compound & space group & system & theory & result \\
\hline
tetragonal PdNi & No. 129 & superlattice with a 2 + 2 repeat & MEAM (force field) & Voigt–Reuss–Hill shear modulus 65.57 GPa; VRH Young's modulus 176.2 GPa; ν_VRH 0.343; aggregate compressional wave velocity VP 5.098 km/s; transverse acoustic velocity vT in polycrystalline form 2.490 km/s; Debye temperature from elastic constants 354.5 K \\
trigonal ordered Hf0.5Zr0.5WC & No. 156 & superlattice with a 1 + 1 repeat & PET-MAD-S 1.6 (machine-learned potential) & Voigt–Reuss–Hill shear modulus 79.16 GPa; VRH Young's modulus 212.2 GPa; elastic constant C11 397.9 GPa; elastic constant C12 118.0 GPa; elastic constant C13 139.5 GPa; elastic constant C33 405.3 GPa \\